## N vacancy near the interface of SiO2 on Si3N4 (model 2), 0.0 Å into the amorphous Si3N4 from interface 1
TASK results
remark: one site in one model; a metastable level in HSE06; the glass itself may hold the carrier; the defect moves or rebonds away from this site; includes a wider rearrangement of the stack; its rebonding leaves an atom further out short of a bond; an unsure charge correction; the same calculation in HSE06 missed its lab check
E(+3/+2) − EV, with EV of amorphous Si3N4: 0.43 eV